Cu2CdSnSSe3 [Cm, #8] by HSE06 -> volume 24.0 Å^3/atom
LaY4Ta2O12 [Cm, #8] by r2SCAN -> volume 13.8 Å^3/atom
Pb6Se5 [C2/m, #12] by HSE06 -> volume 30.5 Å^3/atom
Cd2AlNO2 [Cmc21, #36] by MACE-MPA-0 (machine-learned potential) -> volume 14.3 Å^3/atom
stannite Cu2HgGeTe4 [I-42m, #121] by r2SCAN -> volume 28.7 Å^3/atom
Cd5ZnSeS3Te2 [Cm, #8] by r2SCAN+D4 -> volume 27.6 Å^3/atom
Ba2AlTaO6 [Fm-3m, #225], under 4 GPa by SevenNet-0 (machine-learned potential) -> volume 12.8 Å^3/atom
ordered Ta2Mo0.5W2.5 [P4/mmm, #123] by r2SCAN+SOC -> volume 16.6 Å^3/atom